Computed values

Zr4GaN2S (P-6m2) / DFT (LDA) / enthalpy of formation -1.87 eV atom⁻¹
Hf4NbMoC6 (C2/m, #12) / DFT (LDA) (remark: doubtful: it includes the strain energy of another functional's geometry) / enthalpy of formation -0.79 eV atom⁻¹
La2PtGa (P4/mmm, #123) / TM / enthalpy of formation -0.74 eV atom⁻¹
Li2YSbTe4 (P2/m, #10) / r2SCAN+D3(BJ)-ATM (remark: doubtful: it includes the strain energy of another functional's geometry) / enthalpy of formation -1.02 eV atom⁻¹
YZrAl6 (P-6m2, #187) / r2SCAN+SOC / enthalpy of formation -0.45 eV atom⁻¹
In2SnSTe2 (P3m1, #156) / DFT-HSE06 / enthalpy of formation -0.32 eV atom⁻¹
ordered Ga0.5Al0.5P0.75As0.25 (Pmm2, #25) / DFT-HSE06 (remark: doubtful: it includes the strain energy of another functional's geometry) / enthalpy of formation -0.60 eV atom⁻¹
GaAlNP (P-4m2, #115) / DFT-PBEsol / enthalpy of formation -0.50 eV atom⁻¹